amorphous oxide of In and Zn in the atomic ratio 1:3, O atom (bonded to 4 Zn; 3.59 Å from the defect) at an O vacancy (charge +2; the missing O was bonded to 2 In and 2 Zn; nearest metals In at 2.4 Å, In at 2.5 Å, Zn at 2.5 Å, Zn at 2.9 Å and Zn at 2.9 Å) by DFT (r2SCAN) (remark: not checked against measurements; a learned potential made the glass; without the cell's charged background, about 0.2 eV higher per unit of positive charge; with the core hole its sign may differ) => O 1s XPS binding energy shift (initial-state approximation) referenced to the mean of all O sites in the defect-free film -0.03 eV, initial-state oxygen 1s core-electron binding energy minus that of the same atom without the defect -0.02 eV
amorphous oxide of Ga and Zn in the atomic ratio 1:5, O atom (bonded to 3 Zn; to 4 Zn without the defect; 3.49 Å from the defect) at interstitial H (charge +1; as a hydroxyl; nearest metals Zn at 2.4 Å, Zn at 2.5 Å, Zn at 2.5 Å, Zn at 2.6 Å and Zn at 2.6 Å) by DFT (r2SCAN) (remark: not checked against measurements; a learned potential made the glass; without the cell's charged background, about 0.2 eV higher per unit of positive charge; with the core hole its sign may differ) => O 1s XPS binding energy shift (initial-state approximation) referenced to the mean of all O sites in the defect-free film -0.64 eV, initial-state oxygen 1s core-electron binding energy minus that of the same atom without the defect -0.23 eV
amorphous indium gallium zinc oxide with an atomic ratio of In:Ga:Zn = 2:3:1, O atom (bonded to 2 In and 2 Ga; 2.73 Å from the defect) at interstitial H (charge -1; as H on metal; nearest metals Ga at 1.5 Å, Ga at 2.4 Å, Ga at 2.8 Å, Ga at 3.1 Å and Ga at 3.3 Å) by DFT (r2SCAN) (remark: not checked against measurements; a learned potential made the glass; usually not the lowest form at this charge; includes a lasting rearrangement of the glass; without the cell's charged background, about 0.2 eV higher per unit of positive charge; with the core hole its sign may differ) => O 1s XPS binding energy shift (initial-state approximation) referenced to the mean of all O sites in the defect-free film 0.31 eV, initial-state oxygen 1s core-electron binding energy minus that of the same atom without the defect -0.37 eV
amorphous oxide of In and Zn in the atomic ratio 1:5, O atom (neighbours Zn at 1.92 Å (which has 4 O), Zn at 2.01 Å (4 O), Zn at 2.07 Å (4 O), Zn at 2.12 Å (5 O)), sample 6, generated by quenching, no defect introduced by DFT (r2SCAN) (remark: not checked against measurements; a learned potential made the glass) => O 1s XPS binding energy shift (initial-state approximation) referenced to the mean of all O sites in the defect-free film -0.01 eV
amorphous indium gallium zinc oxide with an atomic ratio of In:Ga:Zn = 1:3:6, O atom (bonded to 2 Ga and 1 Zn; 2.57 Å from the defect) at interstitial H (charge -1; as a hydroxyl; nearest metals Zn at 2.4 Å, In at 2.6 Å, Ga at 2.6 Å, Ga at 2.6 Å and Zn at 2.7 Å) by DFT (r2SCAN) (remark: not checked against measurements; a learned potential made the glass; metals trap two of the electrons, and in HSE06 such forms are almost never as stable as charge +1; without the cell's charged background, about 0.2 eV higher per unit of positive charge; with the core hole its sign may differ) => O 1s XPS binding energy shift (initial-state approximation) referenced to the mean of all O sites in the defect-free film -0.14 eV, initial-state oxygen 1s core-electron binding energy minus that of the same atom without the defect -0.41 eV
amorphous indium gallium zinc oxide with an atomic ratio of In:Ga:Zn = 1:2:1, O atom (bonded to 1 In, 1 Ga and 1 Zn; to 1 In, 1 Ga and 2 Zn without the defect; 3.19 Å from the defect) at an O vacancy (charge +2; the missing O was bonded to 2 Ga and 1 Zn; nearest metals Ga at 1.9 Å, Zn at 2.3 Å, Ga at 2.6 Å, Zn at 3.2 Å and Zn at 3.2 Å) by DFT (r2SCAN) (remark: not checked against measurements; a learned potential made the glass; without the cell's charged background, about 0.2 eV higher per unit of positive charge; with the core hole its sign may differ) => O 1s XPS binding energy shift (initial-state approximation) referenced to the mean of all O sites in the defect-free film -0.52 eV, initial-state oxygen 1s core-electron binding energy minus that of the same atom without the defect -0.41 eV
amorphous oxide of In and Ga in the atomic ratio 1:5, O atom (bonded to 4 Ga; to 3 Ga without the defect; 3.50 Å from the defect) at an O vacancy with one H 3.2 Å away (charge -1; as H on metal; the missing O was bonded to 3 Ga; the metals nearest to the vacant site are Ga at 1.6 Å, In at 1.8 Å, Ga at 2.1 Å, Ga at 3.1 Å and Ga at 3.4 Å) by DFT (r2SCAN) (remark: not checked against measurements; a learned potential made the glass; metals trap two of the electrons, and in HSE06 such forms are almost never as stable as charge +1; without the cell's charged background, about 0.2 eV higher per unit of positive charge; with the core hole its sign may differ) => O 1s XPS binding energy shift (initial-state approximation) referenced to the mean of all O sites in the defect-free film 0.35 eV, initial-state oxygen 1s core-electron binding energy minus that of the same atom without the defect 0.01 eV
amorphous indium gallium zinc oxide with an atomic ratio of In:Ga:Zn = 3:2:1, O atom (bonded to 1 In and 2 Zn; 3.81 Å from the defect) at interstitial H (charge -1; as a hydroxyl; nearest metals Ga at 2.4 Å, Ga at 2.5 Å, Zn at 2.5 Å, In at 2.7 Å and In at 2.7 Å) by DFT (r2SCAN) (remark: not checked against measurements; a learned potential made the glass; it may ionize in a larger cell; metals trap two of the electrons, and in HSE06 such forms are almost never as stable as charge +1; without the cell's charged background, about 0.2 eV higher per unit of positive charge; with the core hole its sign may differ) => O 1s XPS binding energy shift (initial-state approximation) referenced to the mean of all O sites in the defect-free film -0.14 eV, initial-state oxygen 1s core-electron binding energy minus that of the same atom without the defect 0.48 eV
amorphous indium gallium zinc oxide with an atomic ratio of In:Ga:Zn = 1:1:2, O atom (bonded to 2 Ga and 1 Zn; 2.49 Å from the defect) at an O vacancy with one H 3.1 Å away (charge -1; as H on metal; the missing O was bonded to 2 Ga and 1 Zn; the metals nearest to the vacant site are In at 1.8 Å, Zn at 2.1 Å, Ga at 2.7 Å, In at 3.0 Å and Ga at 3.1 Å) by DFT (r2SCAN) (remark: not checked against measurements; a learned potential made the glass; it may ionize in a larger cell; metals trap two of the electrons, and in HSE06 such forms are almost never as stable as charge +1; without the cell's charged background, about 0.2 eV higher per unit of positive charge; with the core hole its sign may differ) => O 1s XPS binding energy shift (initial-state approximation) referenced to the mean of all O sites in the defect-free film 0.20 eV, initial-state oxygen 1s core-electron binding energy minus that of the same atom without the defect -0.11 eV
amorphous oxide of In and Zn in the atomic ratio 2:1, O atom (bonded to 3 In; 2.79 Å from the defect) at an O vacancy holding one H (charge +1; as H on metal; the missing O was bonded to 3 In and 1 Zn; nearest metals In at 2.1 Å, Zn at 2.4 Å, In at 2.6 Å, In at 2.7 Å and In at 3.0 Å) by DFT (r2SCAN) (remark: not checked against measurements; a learned potential made the glass; includes a lasting rearrangement of the glass; without the cell's charged background, about 0.2 eV higher per unit of positive charge; with the core hole its sign may differ) => O 1s XPS binding energy shift (initial-state approximation) referenced to the mean of all O sites in the defect-free film -0.11 eV, initial-state oxygen 1s core-electron binding energy minus that of the same atom without the defect -0.01 eV
amorphous indium gallium zinc oxide with an atomic ratio of In:Ga:Zn = 5:1:6, O atom (bonded to 1 In, 1 Ga and 2 Zn; 3.32 Å from the defect) at an O vacancy holding one H (charge +1; as H on metal; the missing O was bonded to 4 Zn; nearest metals Zn at 1.9 Å, Zn at 1.9 Å, Zn at 1.9 Å, Zn at 2.2 Å and Ga at 3.4 Å) by DFT (r2SCAN) (remark: not checked against measurements; a learned potential made the glass; without the cell's charged background, about 0.2 eV higher per unit of positive charge; with the core hole its sign may differ) => O 1s XPS binding energy shift (initial-state approximation) referenced to the mean of all O sites in the defect-free film 0.97 eV, initial-state oxygen 1s core-electron binding energy minus that of the same atom without the defect 0.08 eV
amorphous oxide of In and Zn in the atomic ratio 1:1, O atom (bonded to 1 In and 3 Zn; 3.43 Å from the defect) at interstitial H (charge +1; as a hydroxyl; nearest metals Zn at 2.5 Å, Zn at 2.5 Å, In at 2.6 Å, Zn at 2.9 Å and Zn at 2.9 Å) by DFT (r2SCAN) (remark: not checked against measurements; a learned potential made the glass; without the cell's charged background, about 0.2 eV higher per unit of positive charge; with the core hole its sign may differ) => O 1s XPS binding energy shift (initial-state approximation) referenced to the mean of all O sites in the defect-free film -0.38 eV, initial-state oxygen 1s core-electron binding energy minus that of the same atom without the defect 0.03 eV
amorphous oxide of Ga and Zn in the atomic ratio 1:1, O atom (bonded to 2 Ga and 1 Zn; 2.72 Å from the defect) at an O vacancy holding one H (charge -1; as H on metal; the missing O was bonded to 2 Ga and 2 Zn; nearest metals Ga at 1.1 Å, Ga at 1.7 Å, Zn at 2.3 Å, Zn at 2.4 Å and Zn at 3.5 Å) by DFT (r2SCAN) (remark: not checked against measurements; a learned potential made the glass; metals trap two of the electrons; without the cell's charged background, about 0.2 eV higher per unit of positive charge; with the core hole its sign may differ) => O 1s XPS binding energy shift (initial-state approximation) referenced to the mean of all O sites in the defect-free film -0.24 eV, initial-state oxygen 1s core-electron binding energy minus that of the same atom without the defect -0.39 eV
amorphous indium gallium zinc oxide with an atomic ratio of In:Ga:Zn = 3:1:2, O atom (bonded to 2 In, 1 Ga and 1 Zn; 3.84 Å from the defect) at an O vacancy holding one H (charge -1; as H on metal; the missing O was bonded to 1 In and 3 Zn; nearest metals Zn at 1.7 Å, Zn at 1.9 Å, In at 2.0 Å, Zn at 2.1 Å and Zn at 3.3 Å) by DFT (r2SCAN) (remark: not checked against measurements; a learned potential made the glass; it may ionize in a larger cell; metals trap two of the electrons, and in HSE06 such forms are almost never as stable as charge +1; without the cell's charged background, about 0.2 eV higher per unit of positive charge; with the core hole its sign may differ) => O 1s XPS binding energy shift (initial-state approximation) referenced to the mean of all O sites in the defect-free film 0.04 eV, initial-state oxygen 1s core-electron binding energy minus that of the same atom without the defect -0.02 eV
amorphous Ga-Zn oxide (Ga:Zn = 1:2), O atom (bonded to 1 Ga and 2 Zn; 3.03 Å from the defect) at an O vacancy holding two H (charge 0; as two H on metals; the missing O was bonded to 1 Ga and 3 Zn; nearest metals Zn at 2.0 Å, Ga at 2.2 Å, Zn at 2.3 Å, Zn at 2.3 Å and Ga at 3.3 Å) by DFT (r2SCAN) (remark: not checked against measurements; a learned potential made the glass; with the core hole its sign may differ) => O 1s XPS binding energy shift (initial-state approximation) referenced to the mean of all O sites in the defect-free film -0.12 eV, initial-state oxygen 1s core-electron binding energy minus that of the same atom without the defect 0.29 eV
amorphous Ga-Zn oxide (Ga:Zn = 5:1), O atom (bonded to 2 Ga and 1 Zn; 3.33 Å from the defect) at an O vacancy (charge +2; the missing O was bonded to 2 Ga and 1 Zn; nearest metals Zn at 2.2 Å, Ga at 2.4 Å, Ga at 2.9 Å, Zn at 3.3 Å and Ga at 3.3 Å) by DFT (r2SCAN) (remark: not checked against measurements; a learned potential made the glass; includes a lasting rearrangement of the glass; without the cell's charged background, about 0.2 eV higher per unit of positive charge; with the core hole its sign may differ) => O 1s XPS binding energy shift (initial-state approximation) referenced to the mean of all O sites in the defect-free film -0.63 eV, initial-state oxygen 1s core-electron binding energy minus that of the same atom without the defect -0.40 eV